compound	space group	system	method	remark	result
amorphous form of Ga2O3	-	O atom (bonded to 3 Ga; 2.63 Å from the defect) at an O vacancy with one H 3.0 Å away (charge -1; as H on metal; the missing O was bonded to 3 Ga; the metals nearest to the vacant site are Ga at 1.0 Å, Ga at 1.8 Å, Ga at 2.5 Å, Ga at 3.0 Å and Ga at 3.2 Å)	r2SCAN	not checked against measurements; a learned potential made the glass; metals trap two of the electrons; includes a lasting rearrangement of the glass; without the cell's charged background, about 0.2 eV higher per unit of positive charge; with the core hole its sign may differ	O 1s XPS binding energy shift (initial-state approximation) referenced to the mean of all O sites in the defect-free film -0.58 eV; defect-induced initial-state shift in the O 1s binding energy of the same atom -0.09 eV
added Zn atom in a-TaB2	-	relaxed from the largest voids, site-averaged	r2SCAN	a learned potential made the glass	Bader charge of Zn at its equilibrium site 0.31 e; Bader atomic volume of Zn in the relaxed resting position 10.5 Å^3; magnetic moment of Zn at rest 0 μ_B; nearest-neighbor distance of Zn in the relaxed structure 2.06 Å
4H-SiC	P63mc	O on C's site next to interstitial H, on the quasi-cubic site of C, net spin 1 μB at charge 0 and 0 μB at charge -1, in a metastable form at charge 0	r2SCAN	one charge would lose its carrier to a band; such energies were too low in their lab check	vertical absorption energy for exciting an electron from the defect at charge -1 to the conduction band 1.46 eV; vertical optical emission energy, defect to valence band, charge -1 before capture 1.15 eV
P42/nmc-phase ZrO2 whose cation sites are 12.5% Y and whose O sites are 3.12% vacant, the vacancies compensating the dopant	-	epitaxial constraint: polar phase (001), biaxial strain 0%, orientation of lowest energy for this phase, 1 SQS, Zr28Y4O62	r2SCAN	not checked against measurements; the tetragonal cell is distorted, and is tetragonal only on average	shortest axis of the pseudocubic unit cell 5.112 Å; length of the middle pseudocubic axis 5.129 Å; largest of the three pseudocubic cell lengths 5.298 Å
cubic tantalum	No. 229	interstitial hydrogen atom at the 1/2⟨111⟩ screw dislocation, b = 1/2⟨111⟩, line direction ⟨111⟩, defect spacing of 8.5 Å along the line	RPBE on PBEsol geometries	the same calculation in r2SCAN missed its lab check; only the best place tried, as it's hardly bound or is repelled	Eb to the dislocation, positive if attractive -0.02 eV
Mo60N15O25 with an amorphous structure	-	quenched from the melt, no thermal motion	PBEsol + Kubo-Greenwood	the same calculation in r2SCAN missed its lab check on glasses; a learned potential made the glass	zero-temperature resistivity 231 micro-ohm cm
N dangling bond backed by three Ga, with the N replaced by S, near the Al2SiO5/GaN(0001) interface	-	1.2 Å from the Al2SiO5/N-face GaN(000-1) interface (interface 2), on the GaN side	r2SCAN	one site in one model; not checked against measurements	passivation reaction energy (negative if exothermic) exchanging atoms with orthorhombic S8 and N2 molecules (Fermi level at mid-gap of GaN) -1.64 eV
2H-MoTe2 (P63/mmc) with F on 2.08% of the Te sites (5.4×10²⁰ cm⁻³)	-	bulk layered crystal, periodic array of neutral dopants, at the undoped r2SCAN+rVV10 lattice, site symmetry m, no spin-orbit coupling	r2SCAN on r2SCAN+rVV10 geometries	not checked against measurements; another form is close in energy, and other methods may prefer it	E_K − Ec in the undoped host 0.139 eV; doping-induced change in the K conduction-valley energy relative to the CBM -0.040 eV; depth of the valence valley at K below the valence band edge in the undoped host 0.071 eV; doping-induced change in the depth of the K valence valley below the VBM 0.016 eV
In-Zn-O in the amorphous phase (In:Zn at. ratio 5:1)	-	O atom (bonded to 3 In; 3.40 Å from the defect) at an O vacancy holding two H (charge 0; as two H on metals; the missing O was bonded to 2 In and 1 Zn; nearest metals Zn at 2.0 Å, In at 2.2 Å, In at 2.5 Å, Zn at 2.7 Å and In at 3.5 Å)	LAK on r2SCAN geometries	such values missed their lab check; a learned potential made the glass; includes a lasting rearrangement of the glass	¹⁷O C_Q -3.46 MHz
La,Gd-codoped polar orthorhombic (Pca2_1) Hf0.5Zr0.5O2 with La on 3.12% and Gd on 3.12% of the cation sites and compensating vacancies on 1.56% of the O sites	-	fully relaxed, single Hf15Zr15LaGdO63 SQS	HSE06 on r2SCAN+rVV10 geometries	not checked against measurements; 4f levels left out	theoretical energy band gap (counting any defect levels) 4.93 eV
H2O(ads) → OH(ads) + H(ads) on Ru(0001) at a PF3 precoverage of 2.9 nm⁻²	-	lateral cell area: 1.02 nm²	harmonic transition-state theory on optB88-vdW//rev-vdW-DF2	the same calculation in rev-vdW-DF2 missed its lab check on clean surfaces' barriers	base-10 logarithm of the forward reaction rate constant in s⁻¹ at 200 °C 4.1; base-10 logarithm of the forward reaction rate constant in s⁻¹ at 300 °C 5.5; base-10 logarithm of the forward reaction rate constant in s⁻¹ at 400 °C 6.5; log10 of the reverse rate coefficient in s⁻¹ per surface site at 300 °C, for unit coverages of the reacting species 2.5
GaP(110) (clean surface)	-	reaction H2S(g) → SH* + H* (dissociative adsorption; SH goes to the Ga atom and H to the P atom) at two bonded surface atoms (bare Ga and bare P), lateral cell size 1.25 nm²	r2SCAN+rVV10	charges from the smooth valence density	total atomic charge from Bader analysis of the atoms that came from the gas, at the TS -0.20 e; Σq_Bader over the gas-derived atoms, products adsorbed -0.88 e